atomic F adsorbed on chlorinated α-Al2O3(0001), with 5.1 terminal Cl and 5.1 bridging OH per nm², coverage 0.73 per nm² by ωB97M-V//r2SCAN+rVV10 (remark: not checked against measurements; distant slab atoms move, so it may depend on the cell's size; at best metastable, as a reacted form is lower in r2SCAN+rVV10) → Ead (negative values indicate attraction to the surface) -1.75 eV, adsorption energy with respect to 1/2 F2(g) -0.93 eV
F_Cu in Cu(100) (site depth 1.8 Å) by rev-vdW-DF2 (remark: metastable, as the impurity lies over 1 eV lower away from the site) → perpendicular height of fluorine measured from the outermost atoms of the clean surface -2.16 Å, off-site displacement of F 0.41 Å, distance from the fluorine atom to its nearest copper neighbor 2.32 Å, F Bader charge -0.73 e, greatest distance moved by a host atom 0.06 Å
Al(N(CH3)2)/Al3Sc(111) (Al/Sc-terminated) by rev-vdW-DF2 → q_Bader(ads) 0.03 e, ΔWF on adsorption, 1.16 nm² per adsorbate -0.23 eV, highest harmonic wavenumber of the adsorbate 2972 cm^-1
copper dialuminide in I4/mcm, molybdenum diffusion by exchange with a vacancy, on Al's site, paired with a vacancy of Al, rich limits set by the pure elements or spontaneous vacancies, ignoring other compounds by optB86b-vdW on r2SCAN geometries (remark: the same calculation in r2SCAN missed its lab check; diffusion in real samples may be far faster) → diffusion activation energy at the equilibrium vacancy concentration under Cu-rich conditions 1.94 eV, diffusion activation energy at the equilibrium vacancy concentration under Al-rich conditions 2.18 eV
non-crystalline Si3N4 with 4.3 surface NH2 and 4.3 surface NH per square nanometer, RuO4 adsorbed on a full inhibitor layer of butyltrihydroxysilane (bound by Si(nBu)(OH)3 + NH2* → SiC4H11O3* + NH3; 3.4 per nm²), 1.16 nm² cell by transition-state theory on HSE06-D3(BJ)//r2SCAN+rVV10 (remark: not checked against measurements; one patch of a glass that a learned potential made; the slab has a lower form; with estimated vibrations) → Arrhenius activation energy for molecular desorption (250 °C) 0.29 eV, log10 of the molecular desorption rate constant in s⁻¹ at 150 °C 11.9, log10 of the molecular desorption rate constant in s⁻¹ at 250 °C 12.6, log10 of the molecular desorption rate constant in s⁻¹ at 350 °C 13.0
the gas-phase reaction C2H2 → CHC + H by ωB97M-V//PBE0-D3(BJ) → ΔHr(T = 298 K) 570.3 kJ/mol
splitting of CH2OH* into CH2* and OH* on the Mo5Si3(110) surface with silicon as the outermost layer by harmonic transition-state theory on r2SCAN+rVV10//rev-vdW-DF2 (remark: the same calculation in rev-vdW-DF2 missed its lab check on barriers) → log₁₀ of the forward rate constant kf (s⁻¹) at 200 °C 8.9, log₁₀ of the forward rate constant kf (s⁻¹) at 300 °C 9.6, log₁₀ of the forward rate constant kf (s⁻¹) at 400 °C 10.1, log10 of the reverse rate constant in s⁻¹ at 300 °C, per site at unit coverages -3.2
isolated neutral Tc–Pb atom pair, lowest electronic state found, relative to the separate atoms by scalar-relativistic r2SCAN (remark: not checked against measurements) → E_int at R = 0.4 Å 7981.1 eV, E_int at R = 0.45 Å 5573.8 eV, E_int at R = 0.5 Å 4003.3 eV, E_int at R = 0.6 Å 2217.5 eV, E_int at R = 0.7 Å 1289.3 eV, E_int at R = 0.8 Å 763.4 eV
amorphous In-Ga-Zn oxide (In:Ga:Zn = 2:3:1), O atom (bonded to 3 In and 1 Zn; 2.65 Å from the defect) at an O vacancy holding one H (charge -1; as H on metal; the missing O was bonded to 2 In, 1 Ga and 1 Zn; nearest metals In at 1.5 Å, In at 1.8 Å, In at 2.6 Å, In at 2.8 Å and Ga at 3.4 Å) by r2SCAN meta-GGA (remark: not checked against measurements; a learned potential made the glass; metals trap two of the electrons, and in HSE06 such forms are almost never as stable as charge +1; without the cell's charged background, about 0.2 eV higher per unit of positive charge; with the core hole its sign may differ) → initial-state oxygen 1s core-electron binding energy minus its mean value in the film without defects 0.07 eV, defect-induced initial-state shift in the O 1s binding energy of the same atom 0.28 eV
gas-phase reaction SnCl2(OiPr)2 → SnCl(OiPr)2 + Cl by ωB97M-V//PBE0-D3(BJ) → BDE_298 365.1 kJ/mol, ΔG_rxn at 298 K and 1 bar 319 kJ/mol, ΔG_rxn at 500 K and 1 bar 287 kJ/mol, ΔG_rxn at 700 K and 1 bar 255 kJ/mol
the reaction COOH* → COH* + O* on Mo(321) by harmonic transition-state theory on r2SCAN+rVV10//rev-vdW-DF2 (remark: the same calculation in rev-vdW-DF2 missed its lab check on barriers) → log₁₀ of the forward rate constant kf (s⁻¹) at 200 °C 6.7, log₁₀ of the forward rate constant kf (s⁻¹) at 300 °C 7.7, log₁₀ of the forward rate constant kf (s⁻¹) at 400 °C 8.5, log10 of the reverse rate constant in s⁻¹ at 300 °C, per site at unit coverages -4.2
gaseous IrOBr4, name: tetrabromooxoiridium by r2SCAN-D4//ωB97X-D3(BJ) (remark: not checked against measurements) → adiabatic ionization energy (rearranged cation) 9.41 eV, EA_v 3.55 eV, EA (adiabatic) 4.16 eV, vertical photodetachment energy of the anion 4.34 eV
α-quartz silicon dioxide in P3221, point defect Se_O, net spin 2 μB at charge +2 and 1 μB at charge +1, in a metastable form at charge +1 by r2SCAN meta-GGA (remark: the spin is unsure; such values missed their lab check) → ΔE_rel at q = +2, initial geometry q = +1 0.97 eV, electron–phonon coupling strength (Huang–Rhys factor) in charge state +2, from the geometry of charge state +1 28, effective phonon energy ħΩ in charge state +2, along the +2/+1 configuration coordinate 25 meV, ΔE_rel at q = +1, initial geometry q = +2 1.03 eV, electron–phonon coupling strength (Huang–Rhys factor) in charge state +1, from the geometry of charge state +2 31, effective phonon energy ħΩ in charge state +1, along the +2/+1 configuration coordinate 25 meV
otherwise clean Si(001)-(2×1) surface, reaction Cl* + H* → HCl(g) (recombinative desorption) at neighbouring atoms of two dimers in one row (Ge-Cl and Ge-H), 2.36 nm² cell by transition-state theory on rev-vdW-DF2//r2SCAN+rVV10 (remark: r2SCAN+rVV10 missed its lab check on barriers; a state with two lone dangling bonds may have a lower, spin-polarized form; the products lie above the transition state) → common logarithm of the reaction rate constant over the barrier (s⁻¹) at T = 400 °C 5.7, common logarithm of the reaction rate constant over the barrier (s⁻¹) at T = 600 °C 7.4, common logarithm of the reaction rate constant over the barrier (s⁻¹) at T = 800 °C 8.4, common logarithm of the reaction rate constant over the barrier (s⁻¹) at T = 1000 °C 9.2
amorphous phase of In-Ga-Zn-O with 4:2:3 cation stoichiometry, O atom (bonded to 1 Ga and 2 Zn; 2.37 Å from the defect) at interstitial H (charge +1; as a hydroxyl; nearest metals Zn at 2.5 Å, Zn at 2.7 Å, Zn at 2.8 Å, In at 2.9 Å and Ga at 3.6 Å) by LAK on r2SCAN geometries (remark: such values missed their lab check; a learned potential made the glass) → ¹⁷O quadrupolar coupling constant C_Q 4.35 MHz
free-standing 1T-PtSe2 monolayer with Te at the Se site by rev-vdW-DF2 (remark: not checked against measurements) → neutral-defect formation energy with μ_Te and μ_Se from solid Te and solid Se 0.16 eV
nickel monoaluminide in Pm-3m, interstitial nitrogen (N_i) diffusion, at the highest saddle for diffusion in three dimensions, N next to 2 Al and 2 Ni by r2SCAN meta-GGA → closest N-Al contact 1.81 Å, closest N-Ni contact 1.87 Å, d(N–nearest ideal Al site) 1.59 Å, N hop length 1.43 Å
reaction Rh(acac)3* → Rh(CH3C(O)CHC(CH2)O)(acac)2* + H* on Rh(111) precovered with 3.8 CO per nm², 1.57 nm² cell, acac: acetylacetonate by harmonic transition-state theory on rev-vdW-DF2 (remark: this method missed its lab check on clean surfaces' barriers; the barrier may be too high, as the path starts above the reactants' lowest state; may be too fast, as any rise to the separated fragments isn't counted) → log₁₀ of the forward rate constant kf (s⁻¹) at 200 °C 10.5, log₁₀ of the forward rate constant kf (s⁻¹) at 300 °C 11.1, log₁₀ of the forward rate constant kf (s⁻¹) at 400 °C 11.5
disordered RuO2 layer on Ru(0001), with 3.8 OH per nm² (a model of ruthenium's native oxide), reaction O-H* + Ru(tmm)(CO)3 → O-Ru(CO)3(tmm·H)* (Ru(tmm)(CO)3 = tricarbonyl(trimethylenemethane)ruthenium) at a full inhibitor layer of bis(dimethylamino)dimethylsilane (bound by SiMe2(NMe2)2 + H* → SiC4H12N* + C2H7N; 1.9 per nm²), less one molecule per cell,, 1.57 nm² cell, gas at 10 Pa by transition-state theory on rev-vdW-DF2//r2SCAN+rVV10 (remark: not checked against measurements; from a constrained structure, not a true saddle; its electronic state is in doubt; one patch of a glass that a learned potential made; other bonds change too; the true top may be higher; with estimated vibrations) → base-10 logarithm of the reverse rate coefficient in s⁻¹ at 250 °C 3.5
interstitial O in amorphous In-Ga oxide (In:Ga = 1:5), at a site where it rests at charge 0 as a peroxide ion, with O bonded to Ga at 1.94 Å, Ga at 1.95 Å, and O bonded to Ga at 1.94 Å, Fermi level at the conduction band minimum, against ½O2 by DD-PBE0 (remark: a learned potential made the glass; not checked against measurements, and a related check on crystals missed; one site in one model; includes a lasting rearrangement of the glass) → formation energy in charge state -2 -2.31 eV
4H-carborundum, Cl_C-V_C pair, 4H polytype, charge +2, spin 1/2, on the quasi-cubic site of C and the quasi-cubic site of C, about C1 symmetry, nucleus: Cl with 3 Si at 2.23 to 2.29 Å, part of the defect, 3.59 Å from the atom with the most spin by r2SCAN on HSE06 geometries (remark: the isotropic part lacks core polarization; in a test radical the isotropic part was over 25% off the all-electron value) → Fermi contact term for ³⁵Cl -7.92 MHz, anisotropic HFCC b for ³⁵Cl (A∥ = a_iso + 2b) -0.46 MHz
uncovered (0001) face of ruthenium, C atom (in C5H7CuO2; bonded to 3 H and C; C-C 1.50 Å) of the adsorbed product of the step Cu(acac)2 → Cu(acac)* + acac*, coverage 0.99 per nm² by r2SCAN+rVV10 (remark: the product may have lower forms) → d_min(C–H) 1.09 Å, longest C–H bond length 1.10 Å, height relative to the topmost heavy atom of the surface before adsorption 3.6 Å
monoclinic zirconium oxide in P21/c, point defect Nb_Zr, in its lowest form at each charge by HSE06 hybrid DFT (remark: not checked against measurements) → min eig(Pij), elastic dipole tensor, q = +1, EF − E_VBM = 0 (positive for expansion) -8.6 eV, intermediate principal value of the elastic dipole tensor (positive = expansive) for charge state +1, Fermi level at the VBM -5.2 eV, elastic dipole tensor, max. principal value (q = +1, EF at VBM, > 0 for expansion) -1.8 eV
scission of chemisorbed CHCCHCHCHC into adsorbed CCHCHCHC and adsorbed CH on CsCl-type RuSi(110) with Ru/Si termination by rev-vdW-DF2 (remark: not checked against measurements) → ΔE_rxn (species adsorbed separately) 0.52 eV
brookite TiO2 with 6 Sn for Ti in 8 formula units, one quasi-random cell, stress-free by DFT (PBEsol) (remark: the same calculation in r2SCAN+rVV10 missed its lab check; these methods wrongly put other TiO2 phases below rutile; the brookite cell's phonons weren't tested) → ΔE vs. rutile 97.2 meV per formula unit
the transition state of the gas-phase protolysis Ti(CH3)Cl3 + HCl → TiCl4 + CH4, singlet path by ωB97X-D3(BJ) → r(H–C) for the bond being formed 1.57 Å, Mayer bond order of the forming H-C bond 0.21
wurtzite AlN with Mg on 2.08% of the cation sites and O on 2.08% of the anion sites, stress-free, one quasi-random Al47MgN47O cell by HSE06 hybrid DFT (remark: not checked against measurements) → lattice parameter a 3.109 Å, c-axis lattice parameter 4.970 Å
reduced-density amorphous InGaZnO4 (ρ = 5.53 g cm⁻³), Zn atom (bonded to 5 O; 3.87 Å from the defect) at an O vacancy holding one H (charge -1; as H on metal; the missing O was bonded to 1 In, 1 Ga and 2 Zn; nearest metals Zn at 1.9 Å, Ga at 1.9 Å, In at 2.3 Å, Zn at 2.4 Å and Ga at 3.5 Å) by r2SCAN meta-GGA (remark: such values missed their lab check; a learned potential made the glass; it may ionize in a larger cell; metals trap two of the electrons, and in HSE06 such forms are almost never as stable as charge +1) → ⁶⁷Zn quadrupole coupling C_Q (eQV_zz/h) -30.4 MHz, EFG asymmetry parameter η 0.88
Y substituting for Hf paired with an O vacancy at the 180° domain wall on (010) in polar orthorhombic (Pca2₁) HfO2, with the tetragonal pattern kept and the polar layers in register, charge +1, defect at (0, 0, 0) and (-0.25, -0.25, 0.25) of the non-polar parent's cell, 3-fold O site, one defect per 53 Å² of wall by PBEsol on r2SCAN+rVV10 geometries (remark: not checked against measurements; uncorrected for its images' field, which can attract the wall) → magnitude of the defect energy difference between the two domains 0.097 eV
bare Ge(100) in the p(2×2) buckled-dimer reconstruction, C atom (bonded to H and 2 O) of intact adsorbed HCOOH, coverage 0.78 per nm² by r2SCAN ΔSCF on r2SCAN+rVV10 geometries (remark: not checked against measurements; less sure, as electrons probably drifted into a level that the hole pulls down) → shift in carbon 1s binding energy from that of carbon bonded to H and 2 O in HCOOH vapour -2.44 eV, final-state (screening) part of the C 1s shift (relative to C bonded to H and 2 O in gaseous HCOOH) -3.99 eV
gaseous IrCl(OH), name: chloro(hydroxo)iridium by binary-encounter-Bethe (BEB) theory on Hartree-Fock orbitals with an ωB97M-V threshold (remark: not checked against measurements; its ionization threshold is unsure; Hartree-Fock's electronic state may differ from DFT's) → Maxwellian-averaged ionization rate coefficient at an electron temperature of 2 eV 1.6e-16 m³/s, Maxwellian-averaged ionization rate coefficient at an electron temperature of 3 eV 1.5e-15 m³/s, Maxwellian-averaged ionization rate coefficient at an electron temperature of 5 eV 1.1e-14 m³/s, Maxwellian-averaged ionization rate coefficient at an electron temperature of 10 eV 6.2e-14 m³/s
gas-phase reaction SbCl2(NiPr2) → SbCl2 + NiPr2 by a collision-limit estimate on r2SCAN-D4//PBE0-D3(BJ) (remark: not checked against measurements) → upper-limit estimate of log10(k∞ / s⁻¹) at T = 200 °C -3.0, upper-limit estimate of log10(k∞ / s⁻¹) at T = 300 °C 1.0, upper-limit estimate of log10(k∞ / s⁻¹) at T = 400 °C 3.9